Calculated properties

When the reaction Ta(Cp)* → Ta(cyclo[CCHCHCHCH])* + H* on N-terminated ε-TaN(10-11) is calculated with RPBE//rev-vdW-DF2 (remark: this method puts whole depositions too far uphill), the reaction energy with each species adsorbed separately is -0.20 eV.
We ran r²SCAN+rVV10//rev-vdW-DF2 on BHF2(ads) → BHF(ads) + F(ads) on the Mo(321) surface (remark: not checked against measurements) and found that its reaction energy with each species adsorbed separately is -1.14 eV.
When the etch step (*N)2SiF2 + CH3F(g) → (*N)SiF3 + *N(CH3) (CH3F breaking the Si-N back bond; once the site has reacted with 1 HF) on amorphous Si3N4 with 4.3 F and 4.3 NH per nm² (at the Si that starts bonded to F at 1.58, F at 1.58, N at 1.72 and N at 1.74 Å, whose 1.72 Å bond breaks, 1.16 nm² cell) is calculated with RPBE//r²SCAN+rVV10 (remark: not checked against measurements; its edge-sharing tetrahedra may be unusually reactive; one patch of a glass that a learned potential made; one site of one small amorphous model; the surface is metastable, as it has a lower form), the ΔE (separated reactants → product) is -0.33 eV.
When the reaction O-H* + Hf(MeCp)2Me2 → O-Hf(MeCp)2Me* + CH4 (Hf(MeCp)2Me2 = dimethylbis(methylcyclopentadienyl)hafnium) at a full inhibitor layer of (dimethylamino)trimethylsilane (bound by SiMe3(NMe2) + H* → SiC3H9* + C2H7N; 2.5 per nm²) on a-HfO2 with a surface OH coverage of 6.7 per nm² (1.19 nm² cell) is calculated with rev-vdW-DF2//r²SCAN+rVV10 (remark: not checked against measurements; a surface atom is drawn up, over an unknown barrier; one patch of a glass that a learned potential made), the ΔE, separated reactants → adsorbed products is -0.97 eV and the reaction energy from the separated reactants to the separated products is -0.73 eV.
We ran HSE06-D3(BJ)//r²SCAN+rVV10 on the reaction O-H* + Hf(NEtMe)4 → O-Hf(NEtMe)3* + HNEtMe (Hf(NEtMe)4 = tetrakis(ethylmethylamido)hafnium) at a full inhibitor layer of (dimethylamino)trimethylsilane (bound by SiMe3(NMe2) + H* → SiC3H9* + C2H7N; 2.8 per nm²), less one molecule per cell, on a-SiO2 with a surface OH coverage of 4.1 per nm² (1.45 nm² cell) (remark: not checked against measurements; one patch of a glass that a learned potential made; the slab has a lower form) and found that its ΔE, separated reactants → adsorbed products is -1.72 eV and its reaction energy from the separated reactants to the separated products is -1.09 eV.
When the reaction TaCp(CO)* → Ta(CO)* + (Cp)* on Si-terminated TaSi2(10-12) is calculated with rev-vdW-DF2 (remark: this method puts whole depositions too far uphill; the surface itself rearranges), the reaction energy with each species adsorbed separately is 1.46 eV.
When the etch step *AlF + *N + HF(g) + H2O(g) → *AlF-F + *N-H + H2O(g) (HF splitting its H-F bond over AlF and N, with H2O as the proton's relay) on AlN(0001), with three F for every four top Al atoms (at a site with one N that starts bonded to Al at 1.91, Al at 1.93, Al at 1.94 and Al at 1.95 Å, 1.00 nm² cell) is calculated with rev-vdW-DF2//r²SCAN+rVV10 (remark: not checked against measurements; other bonds change too; the polar slab has an unscreened field; the product isn't quite the equation's), the reaction energy from separated reactants to separated products is -0.09 eV and the E(adsorbed products) − E(separated reactants) is -2.55 eV.
We ran r²SCAN on r²SCAN+rVV10 geometries on the reaction Zr-O + NH3 → Zr-NH2 + H-O of one molecule with one Zr-O bond in vitreous ZrO2 (at one 2.03 Å bond picked for a low transition state, with the attacked Zr bonded to 7 O, and the leaving O to 3 Zr at angles of 106° and 110° to the bond) (remark: the same calculation in r2SCAN+rVV10 missed its lab check on reaction energies; a learned potential made the glass; other bonds change too; the search is unsure in glasses with a metal; the attacked bond doesn't fully break) and found that its overall reaction energy from the free gas molecule and guest-free glass to the product (negative if downhill) is 0.28 eV.
When Cl atom transfer from adsorbed SiCl3N(CH3)2 to the Si-terminated CoSi2(111) surface, leaving SiCl2N(CH3)2* is calculated with r²SCAN+rVV10//rev-vdW-DF2 (remark: not checked against measurements), the reaction energy with each species adsorbed separately is -1.38 eV.
When the reaction AlH3Cl* + Cu* → AlH2Cl* + CuH* on Cu(111) is calculated with r²SCAN+rVV10//rev-vdW-DF2 (remark: this method puts whole depositions too far uphill), the reaction energy with each species adsorbed separately is 0.10 eV.
When the reaction Si(CH3)2(N(C(CH3)(NCH3))(CH3))* → Me-amd* + Si(CH3)2* on Ir(111) (Me-amd: N,N'-dimethylacetamidinate) is calculated with optB88-vdW//rev-vdW-DF2 (remark: not checked against measurements), the reaction energy with each species adsorbed separately is -0.37 eV.
When CH3CC_ad → CH2CC_ad + H_ad on IrSi (011) (Si-terminated, axes b < a < c) is calculated with optB88-vdW//rev-vdW-DF2 (remark: not checked against measurements), the reaction energy with each species adsorbed separately is 0.61 eV.
When the reaction H* + H* → H2(g) (recombinative desorption) at the two atoms of one dimer (Si-H and Ge-H) on H-covered pseudomorphic Si0.75Ge0.25(001)-2×1 with the in-plane lattice of Si, film strain −1.0% (2.36 nm² cell) is calculated with ωB97M-V//r²SCAN+rVV10 (remark: not checked against measurements; one random arrangement of the alloy; other bonds change too; the surface rearranged as it relaxed), the reaction energy to the separated products is 1.96 eV, the pre-desorption reaction energy (to adsorbed products) is 1.87 eV and the E_des of the gaseous product is 0.09 eV.
We ran optB88-vdW//r²SCAN+rVV10 on the reaction HfCp(NMe2)3 → Hf(C5H5)(NMe2)2* + NMe2* (HfCp(NMe2)3 = (cyclopentadienyl)tris(dimethylamido)hafnium) at a full inhibitor layer of 1,3-dimethylimidazol-2-ylidene (bound by IMe → C5H7N2* + ½ H2; 3.8 per nm²), less one molecule per cell, on bare Ru(0001) (1.57 nm² cell) (remark: not checked against measurements; a product has no bond to the surface, and might desorb) and found that its ΔE, separated reactants → adsorbed products is 0.75 eV.
We ran rev-vdW-DF2 on the formation of 2 carbon adatoms from surface-bound C2 on the cobalt (0001) face (remark: not checked against measurements) and found that its reaction energy with each species adsorbed separately is 0.29 eV.
We ran r²SCAN+rVV10 on the reaction O-[C5H13O2Si]* + Hf(NMe2)4 → O-Hf(NMe2)3* + [C5H13O2Si]NMe2 (Hf(NMe2)4 = tetrakis(dimethylamido)hafnium) at a full inhibitor layer of trimethoxy(propyl)silane (bound by Si(nPr)(OMe)3 + H* → SiC5H13O2* + CH4O; 2.0 per nm²) on a-TiO2 with a surface OH coverage of 4.1 per nm² (1.46 nm² cell) (remark: not checked against measurements; one patch of a glass that a learned potential made; the separated products may be too high) and found that its reaction energy from the separated reactants to the separated products is -0.34 eV.
We ran r²SCAN+rVV10//rev-vdW-DF2 on *SiClF2 → *SiClF + *F on the Co/Si-terminated CoSi(100) facet (remark: not checked against measurements; the slab's lower magnetic state isn't used) and found that its reaction energy with each species adsorbed separately is 0.49 eV.
We ran rev-vdW-DF2//r²SCAN+rVV10 on the reaction Cl* + H* → HCl(g) (recombinative desorption) at the two atoms of one dimer (Ge-Cl and Ge-H) on otherwise adsorbate-free Ge(001)-(2×1) (2.56 nm² cell) (remark: not checked against measurements) and found that its reaction energy to the separated products is 1.59 eV, its pre-desorption reaction energy (to adsorbed products) is 1.34 eV and its E_des of the gaseous product is 0.25 eV.
We ran RPBE//rev-vdW-DF2 on CH2CN(ads) → CHCN(ads) + H(ads) on the W(110) surface (remark: not checked against measurements) and found that its reaction energy with each species adsorbed separately is -0.13 eV.
We ran RPBE//rev-vdW-DF2 on the reaction AlHCl* → AlCl* + H* on Al/Rh-terminated RhAl(110) (remark: this method puts whole depositions too far uphill; a bond is so stretched that an adsorbate may be little more than its pieces) and found that its reaction energy with each species adsorbed separately is -0.12 eV.
We ran optB88-vdW//rev-vdW-DF2 on the reaction H2O* + O* → 2 OH* on Si-terminated hexagonal MoSi2(10-11) (remark: not checked against measurements) and found that its reaction energy with each species adsorbed separately is -0.95 eV.
When the reaction CH3NC(CH3)NCH2* → CH3NC(CH3)NCH* + H* on Ni(111) is calculated with RPBE//rev-vdW-DF2 (remark: not checked against measurements), the reaction energy with each species adsorbed separately is 0.04 eV.
When the reaction Ir(C2H5)(CO)3* → Ir(C2H4)(CO)3* + H* on Al/Ir-terminated IrAl(110) is calculated with r²SCAN+rVV10//rev-vdW-DF2 (remark: this method puts whole depositions too far uphill), the reaction energy with each species adsorbed separately is -0.37 eV.
When the reaction Ni(CH2CHCH2)* → Ni* + CH2CHCH2* on Si-terminated NiSi2(111) is calculated with r²SCAN+rVV10//rev-vdW-DF2 (remark: this method puts whole depositions too far uphill), the reaction energy with each species adsorbed separately is 0.30 eV.
We ran RPBE//rev-vdW-DF2 on the reaction Rh(Me-amd)* → Rh(CH3NC(CH3)NCH2)* + H* on Rh(111) (Me-amd: N,N'-dimethylacetamidinate) (remark: this method puts whole depositions too far uphill) and found that its reaction energy with each species adsorbed separately is -0.05 eV.
When the reaction CH2C* → CH2* + C* on Si-terminated TiSi(210) (axes b < c < a) is calculated with optB88-vdW//rev-vdW-DF2 (remark: not checked against measurements; the surface itself rearranges), the reaction energy with each species adsorbed separately is 0.55 eV.
We ran optB88-vdW//r²SCAN+rVV10 on the reaction O-H* + HfCpCl3 → O-HfCl3* + CpH (HfCpCl3 = trichloro(cyclopentadienyl)hafnium) on amorphous Al2O3 with 7.2 OH per nm² (1.11 nm² cell) (remark: not checked against measurements; one patch of a glass that a learned potential made; other bonds change too; the slab has a lower form) and found that its ΔE, separated reactants → adsorbed products is -1.10 eV, its reaction energy from the separated reactants to the separated products is -0.63 eV and its product desorption energy is 0.47 eV.
When the elementary step *COOH → *CO2 + *H on the Ni/Si-terminated (010) facet of NiSi in the cell setting with b < a < c is calculated with rev-vdW-DF2 (remark: not checked against measurements), the reaction energy with each species adsorbed separately is -0.47 eV.
When the reaction Sc(CH3NC(CH3)NCH2)* → Sc* + CH3NC(CH3)NCH2* on Sc/Si-terminated ScSi(010) (axes c < a < b) is calculated with r²SCAN+rVV10//rev-vdW-DF2 (remark: this method puts whole depositions too far uphill; the program warned about an electronic state), the reaction energy with each species adsorbed separately is 1.50 eV.
When splitting of CH2NCH* into CH2* + HCN* on the mixed hafnium/nitrogen-terminated HfN(100) surface is calculated with optB88-vdW//rev-vdW-DF2 (remark: not checked against measurements; the program warned about an electronic state), the reaction energy with each species adsorbed separately is -0.22 eV.
When the etch step (*Ge)SiF3 + *Ge-F → *Ge + *Ge + SiF4(g) (SiF4 leaving, with a neighbour's F; once the site has reacted with 2 F2) on Si0.5Ge0.5(100) 2×1 with a single F bonded to each dimer atom (at a site where one Si atom starts bonded to F at 1.56, F at 1.59, F at 1.59, Ge at 2.36 Å, 1.22 nm² cell) is calculated with rev-vdW-DF2//r²SCAN+rVV10 (remark: r2SCAN+rVV10 missed its lab check on desorption; one random arrangement of the alloy), the reaction energy to the separated products is -0.65 eV and the desorption energy (E_des) of the gas-phase product is 0.36 eV.
We ran optB88-vdW//rev-vdW-DF2 on the reaction CH3NH* → CH3N* + H* on N/Ti-terminated TiN(100) (remark: not checked against measurements) and found that its reaction energy with each species adsorbed separately is 0.92 eV.